DFT results

compound	case	functional	remark	result
CH3OH* → CH3* + OH* on Mo(321) precovered with 6.3 Br atoms/nm²	slab area 1.11 × 10⁻¹⁴ cm² per cell	rev-vdW-DF2	this method missed its lab check on clean surfaces' barriers; a structure isn't fully relaxed; the layer rearranges into a higher form than its reference, and a lower one may exist; a lower path, on which other bonds change too, may exist	intrinsic activation energy of the surface step, from the adsorbed reactant 1.04 eV; reverse reaction barrier with respect to separately adsorbed products 2.49 eV; difference in gas-referenced transition-state energy between the covered and clean surfaces (covered − clean) 0.52 eV
reaction Ti(CH3)2Cp2* → Ti(CH3)Cp2* + CH3* on Si/Ti-terminated Ti5Si3(0001)	-	r2SCAN+rVV10//rev-vdW-DF2	the same calculation in rev-vdW-DF2 missed its lab check; run without spin, with rev-vdW-DF2's change with spin added; the program warned about an electronic state	intrinsic activation energy of the surface step, from the adsorbed reactant 0.90 eV; saddle-point energy with respect to the gaseous reactant -1.02 eV
reaction Al(C2H5)(EtCp)* → Al(EtCp)* + C2H5* on Al-terminated NiAl(100)	-	r2SCAN+rVV10//rev-vdW-DF2	the same calculation in rev-vdW-DF2 missed its lab check; an adsorbate's ring lies on the surface, and has nearly left its metal; the saddle is mainly another motion than the bond's breaking	intrinsic activation energy of the surface step, from the adsorbed reactant 0.40 eV
the reaction SiH3Cl* → SiH2Cl* + H* on Co/Si-terminated CoSi(100) precovered with 8.5 Cl per nm²	1.17 nm² cell	rev-vdW-DF2	this method missed its lab check on clean surfaces' barriers; the surface itself rearranges; an adsorbed state may be short-lived	intrinsic activation energy of the surface step, from the adsorbed reactant 0.86 eV
reaction Ru(dmpd)2* → Ru(dmpd)* + dmpd* on Ru(10-15) precovered with 1.2 dmpd per nm²	1.69 nm² cell, dmpd: 2,4-dimethylpentadienyl	RPBE//rev-vdW-DF2	an adsorbed state may be short-lived; a lower path may have been missed; the saddle is mainly another motion than the bond's breaking; DFT didn't follow the whole path; the reactant is unbound in this method, so this means little	intrinsic activation energy of the surface step, from the adsorbed reactant 0.13 eV
the reaction Pt(CH3)2(CO)2* → Pt(CH3)(CO)2* + CH3* on Si-terminated PtSi(011) (axes b < a < c) precovered with 15.8 Si per nm²	1.58 nm² cell	rev-vdW-DF2	this method missed its lab check on clean surfaces' barriers; the surface itself rearranges; the barrier may be too high, as the path starts above the reactants' lowest state; the search may have missed a lower arrangement of the layer	intrinsic activation energy of the surface step, from the adsorbed reactant 0.63 eV
*AlH2(CH3) → *AlH2 + *CH3 on the Al-terminated (10-11) facet of Ni2Al3	-	RPBE//rev-vdW-DF2	-	intrinsic activation energy of the surface step, from the adsorbed reactant 0.84 eV; saddle-point energy with respect to the gaseous reactant -1.08 eV
the reaction CF* → C* + F* on Pt(111)	-	RPBE//rev-vdW-DF2	-	intrinsic activation energy of the surface step, from the adsorbed reactant 1.94 eV
the reaction Si3H8* → SiH3SiHSiH3* + H* on Ni-terminated δ-Ni2Si(100) (axes b < a < c) precovered with 2.9 CH2CHCH2 per nm²	1.05 nm² cell	rev-vdW-DF2	this method missed its lab check on clean surfaces' barriers; the layer rearranges into a higher form than its reference, and a lower one may exist; an adsorbate has partly split; it may split as it lands	intrinsic activation energy of the surface step, from the adsorbed reactant 0.23 eV
*AlH(CH3) → *Al(CH3) + *H on the Al/Ru-terminated RuAl(110) facet	-	optB88-vdW//rev-vdW-DF2	the same calculation in rev-vdW-DF2 missed its lab check; the top lies below the separated reactants or products	intrinsic activation energy of the surface step, from the adsorbed reactant 0.07 eV
the reaction C6H6* → cyclo[CCHCHCHCHCH]* + H* on Mo/Si-terminated tetragonal MoSi2(110)	-	RPBE//rev-vdW-DF2	the reactant is unbound in this method, so this means little	intrinsic activation energy of the surface step, from the adsorbed reactant 1.22 eV
elementary step AlH(CH3)2* → AlH(CH3)* + CH3* on the Al-terminated θ-CuAl2(001) slab bearing 2.2 OCH(CH3)CH2N(CH3)2 groups per nm²	1.83 nm² cell, dmap: 1-dimethylamino-2-propoxide	r2SCAN+rVV10//rev-vdW-DF2	the same calculation in rev-vdW-DF2 missed its lab check on clean surfaces' barriers; the layer rearranges into a higher form than its reference, and a lower one may exist; the surface itself rearranges	intrinsic activation energy of the surface step, from the adsorbed reactant 0.77 eV
reaction Al(hfac)(a) → Al(a) + hfac(a) on Rh(100)	hfac: hexafluoroacetylacetonate	optB88-vdW//rev-vdW-DF2	the same calculation in rev-vdW-DF2 missed its lab check; a lower path, on which other bonds change too, may exist	intrinsic activation energy of the surface step, from the adsorbed reactant 1.23 eV
the reaction CCHCHCO* → CCHCHC* + O* on Ir(100)	-	RPBE//rev-vdW-DF2	-	intrinsic activation energy of the surface step, from the adsorbed reactant 1.36 eV
reaction AlH2(dmap)* → AlH2* + dmap* on Al/Cu-terminated η2-CuAl(001) (axes b < c < a)	dmap: 1-dimethylamino-2-propoxide	r2SCAN+rVV10//rev-vdW-DF2	the same calculation in rev-vdW-DF2 missed its lab check	intrinsic activation energy of the surface step, from the adsorbed reactant 2.10 eV; saddle-point energy with respect to the gaseous reactant -0.93 eV
CH3CH(CH2)CH3* → CH3C(CH2)CH3* + H* on the Al-terminated D0₂₃ ZrAl3(110) surface	-	optB88-vdW//rev-vdW-DF2	the same calculation in rev-vdW-DF2 missed its lab check	intrinsic activation energy of the surface step, from the adsorbed reactant 0.98 eV
the reaction SiCl4* → SiCl3* + Cl* on Ni/Si-terminated NiSi(111) precovered with 1.9 (EtCp) per nm²	1.54 nm² cell	rev-vdW-DF2	this method missed its lab check on clean surfaces' barriers	intrinsic activation energy of the surface step, from the adsorbed reactant 0.52 eV; saddle-point energy with respect to the gaseous reactant 0.06 eV
reaction WH2Cp2* → WH2(cyclo[CCHCHCHCH])(Cp)* + H* on W(110)	-	r2SCAN+rVV10//rev-vdW-DF2	the same calculation in rev-vdW-DF2 missed its lab check; an adsorbate's ring lies on the surface, and has nearly left its metal; it probably has a faster way to split	intrinsic activation energy of the surface step, from the adsorbed reactant 0.83 eV
reaction HfCp(NH)Cl2* → HfCpNCl2* + H* on Hf/N-terminated HfN(100)	-	RPBE//rev-vdW-DF2	the barrier may be too low, as DFT didn't follow the whole path	intrinsic activation energy of the surface step, from the adsorbed reactant 1.07 eV
bond-breaking step SiCl2CH3* → CH3* + SiCl2* on C54-TiSi2(131) (a < b < c) terminated in Si/Ti	-	rev-vdW-DF2	this method missed its lab check	intrinsic activation energy of the surface step, from the adsorbed reactant 1.72 eV
MoOCl4* dissociation to MoCl4* + O* on the (110) face of Si-terminated Mo3Si carrying 3.0 N(CH3)2 per nm²	slab area 1.35 × 10⁻¹⁴ cm² per cell	RPBE//rev-vdW-DF2	the barrier may be too high, as the path starts above the reactants' lowest state; the saddle has no imaginary mode on a rigid slab; the layer rearranges into a higher form than its reference, and a lower one may exist	intrinsic activation energy of the surface step, from the adsorbed reactant 0.68 eV; saddle-point energy with respect to the gaseous reactant -0.14 eV; difference in gas-referenced transition-state energy between the covered and clean surfaces (covered − clean) 1.05 eV
the reaction SiCl2F2* → SiClF2* + Cl* on Co/Si-terminated CoSi2(110)	-	optB88-vdW//rev-vdW-DF2	the same calculation in rev-vdW-DF2 missed its lab check	intrinsic activation energy of the surface step, from the adsorbed reactant 0.61 eV; saddle-point energy with respect to the gaseous reactant 0.17 eV
the reaction SiH2Cl2* → SiHCl2* + H* on Si-terminated tetragonal WSi2(112) precovered with 4.0 N(CH3)2 per nm²	1.24 nm² cell	RPBE//rev-vdW-DF2	the barrier may be too high, as the path starts above the reactants' lowest state; the reactant is unbound in this method, so this means little	intrinsic activation energy of the surface step, from the adsorbed reactant 1.83 eV